* Zr4Rh2N (space group Fd-3m), (110) surface: the study of adsorption in HSE06+D4 (starting from r2SCAN's structures) adsorption energy of H by HSE06+D4 -1.223 eV